Crystal  Space group  Case  Functional  Result
Hf4AlGaS  P-1  -  PET-OMAD-S (machine-learned potential)  B$_{0}$ 120 GPa
Ta4AlC3  P63/mmc  Fe substituting for Ta (3-fold site), 12.5% Fe  r2SCAN meta-GGA  DOS within ~0.4 eV of E$_{F}$ 0.248 states/eV per atom